Calculated properties

Compound, Symmetry, Case, Method, Result
tetragonal Na2ZnV2O7, "P-421m, No. 113", holes, HSE06+SOC, Seebeck coefficient α for a doping density of 1e+18/cm³ at 300 K 688 μV K⁻¹; Seebeck coefficient α for a doping density of 1e+19/cm³ at 300 K 489 μV K⁻¹; Seebeck coefficient α for a doping density of 1e+20/cm³ at 300 K 292 μV K⁻¹; Seebeck coefficient α for a doping density of 1e+21/cm³ at 300 K 111 μV K⁻¹
monoclinic TiCl3, "C2/c, No. 15", at 300 kelvin, r2SCAN+U+rVV10, median velocity of phonons carrying heat along the best-conducting direction 1.9 km/s; median relaxation time τ of the heat carriers in the direction of maximum thermal conductivity 6.2 ps